Computed values

A surface N atom (bonded to 3 Si; 0.4 Å below the adsorbate-free surface's top heavy atom; N-Si 1.72 to 1.90 Å; one of 2 alike) beside reacted SF6 (split into F2S (on N) and 4 × F (on Si)) on clean β-Si3N4(0001) surface (coverage 0.67 per nm²) was studied in HSE06 ΔSCF on r2SCAN+rVV10 geometries (remark: its lab check passed, but had no case like this; the surface is metastable, as it has a lower form; other products may be lower), where its N 1s binding energy (referenced to the vacuum level of the adsorbate-free surface, calibrated to one measured line) equals 402.46 eV and its N 1s CLS relative to the substrate component equals -0.20 eV.